When Mo2Sr3N6 (Imm2) is calculated with r²SCAN, the specific heat cv at 298 K is 0.395 J g⁻¹ K⁻¹. We ran r²SCAN on Nd3Si2O8Cl (Pnma) and found that its specific heat cv at 298 K is 0.392 J g⁻¹ K⁻¹. When In2Mg3S6 (R3) is calculated with r2SCAN+rVV10, the specific heat cv at 298 K is 0.493 J g⁻¹ K⁻¹. We ran r2SCAN+rVV10 on H3PO4 (P21/c) and found that its specific heat cv at 298 K is 0.960 J g⁻¹ K⁻¹.